At the rSCAN level, cubic ScAl₂ in #227 (at the lattice parameters of TmAl₂) (remark: doubtful) shows a DOS near E_F (about ±0.2 eV) of 0.605 states/eV per atom.
At the MACE-MPA-0 (machine-learned potential) level, cubic TiP in #225 (at the lattice parameters of ScP) shows a longitudinal sound velocity v_l (polycrystalline) of 5.619 km s⁻¹, a polycrystalline transverse sound velocity of 3.746 km s⁻¹ and a Debye temperature from elastic constants of 459.0 K.
At the r2SCAN level, tetragonal Sc₆Ru₄FeCo in #123 shows a calculated band-gap energy of 0.00 eV.
At the optPBE-vdW level, monoclinic Bi₃SbTe₃ in #11 (at the lattice parameters of Bi₃SbSe₃) shows a calculated band-gap energy of 0.15 eV.
At the GFN1-xTB (tight binding) level, Ga2AlPAs2 in Imm2 (-1% biaxial strain in the (010) plane) shows a V/N of 22.5 Å³ per atom.
At the r2SCAN level, Pd3Co3Ni in I4mm shows a DOS near E_F (about ±0.2 eV) of 0.841 states/eV per atom, a spin polarization near E_F of -64.63 % and a maximum site-projected spin moment of 2.158 Bohr magnetons.
At the HSE06 level, tetragonal SrLiTeF in #129 (remark: doubtful) shows a harmonic average of the effective mass of holes over crystal directions of 0.633 m0.
At the PET-OMat-S (machine-learned potential) level, rhombohedral Ba₃NiO₄ in #167 (biaxial ε_∥ = -0.5%, (0001) plane) shows a V/N of 19.1 Å³ per atom.